First-principles data

compound, symmetry, system, method, remark, result
W2N, I41/amd, Fe interstitial migration, PBEsol on r²SCAN geometries, "not checked against measurements; the host's order may not be its lowest; a lower, disordered structure isn't counted", barrier to long-range 3D migration 1.66 eV; highest saddle-point energy along the Fe diffusion path relative to bulk Fe 5.35 eV
TiSi, Pnma, "Zn migration by the interstitial mechanism, axes b < c < a", RPBE on r²SCAN geometries, not checked against measurements, energy barrier for migration parallel to [010] 1.91 eV; barrier to long-range 3D migration 2.29 eV; highest saddle-point energy along the Zn diffusion path relative to bulk Zn 5.63 eV
ZrSi2, Cmcm, "Ru interstitial migration, unit cell chosen so that c < a < b", r2SCAN meta-GGA, not checked against measurements, "energy barrier for migration parallel to [100] 3.73 eV; in-plane (010) migration barrier, upper bound 3.77 eV; upper bound on the migration barrier for three-dimensional diffusion 6.00 eV; highest saddle-point energy along the Ru diffusion path relative to bulk Ru 2.71 eV"
rhombohedral LaAlO3, R-3c, "F–vacancy pair moving on the O sublattice, path: the lowest for long-range travel, charge +3", DFT (PBEsol), the pair may not be bound; an unconfirmed saddle; not checked against measurements, diffusion energy barrier 0.73 eV
NbN, P-6m2, "Au migration by the vacancy mechanism, on Nb's site, paired with a vacancy of Nb", r2SCAN meta-GGA, not checked against measurements; activation energies built on it missed their lab check, "barrier to migration parallel to the (001) plane 2.62 eV; upper bound on the migration barrier for three-dimensional diffusion 3.59 eV; peak energy of the highest impurity–vacancy exchange step, measured from the most strongly bound impurity–vacancy pair 1.76 eV"
diffusion of the B interstitial or interstitialcy along the Σ3 (112)[1-10] symmetric tilt grain boundary in diamond-cubic Si, -, q = +1, DD-PBE0, not checked against measurements; no finite-size charge correction, barrier height for diffusive migration along [1-10] 1.47 eV; barrier height for diffusive migration along [11-1] 1.65 eV; lowest-direction migration energy relative to bulk 0.65 eV
diffusion of the pair of substitutional Pd and a vacancy on Ni sites along the Σ3 (111)[1-10] symmetric tilt grain boundary in CsCl-type NiAl, -, -, DFT (PBEsol), not checked against measurements; a lower path may exist, "barrier height for diffusive migration along [1-10] 2.60 eV; barrier height for diffusive migration along [11-2] 2.60 eV; lowest-direction migration energy relative to bulk 0.02 eV; migration barrier in the easiest direction minus the bulk's, plus the segregation energy -0.39 eV"
ZrN, Fm-3m, "vacancy-mediated migration of Ir, replacing zirconium, with a zirconium-site vacancy as its partner", r2SCAN meta-GGA, not checked against measurements; activation energies built on it missed their lab check, "barrier to long-range 3D migration 2.60 eV; peak energy of the highest impurity–vacancy exchange step, measured from the most strongly bound impurity–vacancy pair 2.60 eV"